Q: What does r²SCANh give for MgSbF5 (space group Immm)?
A: The calculated band gap Eg is 3.28 eV.

Task: estimate the PBEsol result for monoclinic Cu3BiTe4 (space group #12).
Answer: calculated band gap Eg 0.00 eV

Q: What does DSH give for trigonal CsLiZrF6 (space group #149) (ε_biax = +1.5% in the (0001) plane)?
A: The calculated band gap Eg is 13.10 eV.

Q: What does HSE06 give for monoclinic LaAg5Se4 (space group #12) (ε_biax = +1.6% in the (100) plane)?
A: The calculated band gap Eg is 0.63 eV.

Task: estimate the r2SCAN result for Sc3Sb2Te (space group C2/m) (C2/m order).
Answer: calculated band gap Eg 0.00 eV

Task: estimate the HSE06+D3(BJ) result for C12Cl8N4S2 (space group C2/m).
Answer: calculated band gap Eg 0.97 eV

Q: What does HSE06 give for rhombohedral HgZn5S4Te2 (space group #146)?
A: The calculated band gap Eg is 1.63 eV.

Task: estimate the HSE06 result for hexagonal MgLu2B6 (space group #194).
Answer: calculated band gap Eg 0.00 eV

Q: What does r2SCAN give for tetragonal LaCoGe (space group #129) (spins antiparallel between neighbouring (100) planes)?
A: The calculated band gap Eg is 0.00 eV.

Task: estimate the PBEsol result for rhombohedral MgCd2Hg2S5 (space group #160) (at 6 GPa).
Answer: calculated band gap Eg 0.54 eV

Task: estimate the MS2 result for trigonal PbP2O6F2 (space group #147).
Answer: calculated band gap Eg 3.08 eV

Task: estimate the HSE12s result for trigonal Zr2SnS3Se3 (space group #156).
Answer: calculated band gap Eg 0.86 eV

Q: What does HSE06 give for VPtGa (space group Cmcm) (-1.5% uniaxial strain along [010])?
A: The calculated band gap Eg is 0.00 eV.

Q: What does PBEsol give for Ti2Pt2InSb (space group I-42d) (+2.4% biaxial strain in the (001) plane, other dimensions held)?
A: The calculated band gap Eg is 0.68 eV.

Task: estimate the HSE06 result for HfMo2Se4Te2 (space group Cm).
Answer: calculated band gap Eg 0.00 eV

Task: estimate the mBJ result for monoclinic ZnAlInS2Te2 (space group #5).
Answer: calculated band gap Eg 1.80 eV

Q: What does GW (G0W0 from HSE06) give for triclinic MgCu2SiSSe3 (space group #1) (ordered P1 structure with 67% unlike-atom pairs)?
A: The calculated band gap Eg is 2.50 eV.

Task: estimate the HSE06 result for Au4Cu3Hg (space group I4/mmm) (on the lattice of Au4Cu3Zn).
Answer: calculated band gap Eg 0.00 eV

Q: What does HSE06 give for tetragonal Mg3BN3 (space group #123) (uniaxial strain ∥ [001]: +1.5%)?
A: The calculated band gap Eg is 1.48 eV.

Task: estimate the HSE06 result for monoclinic Bi3SbO2S4 (space group #8).
Answer: calculated band gap Eg 2.02 eV

Task: estimate the HSEsol+SOC result for tetragonal Zn2InAs2 (space group #139).
Answer: calculated band gap Eg 0.00 eV

Task: estimate the HSE06 result for trigonal BaMnOsO6 (space group #149) (FM configuration).
Answer: calculated band gap Eg 0.00 eV

Q: What does r2SCAN give for Ba2LaRhO6 (space group C2/m)?
A: The calculated band gap Eg is 0.00 eV.

Q: What does HSE12s give for rhombohedral In2Ga2Sb3As (space group #160)?
A: The calculated band gap Eg is 0.00 eV.